DFT results

According to DFT-HSE06, the (010) surface of Ti2N2O in Cmc21 (6.0 Å film) has an ionization potential of 5.57 eV. At the DFT-HSE06 level, FePtPd6Ni8 in #65 (remark: doubtful: it includes the strain energy of another functional's geometry) shows an energy of mixing from PtPd3Ni4 and FePd3Ni4 in the I4/mmm structure of -35.79 meV/atom.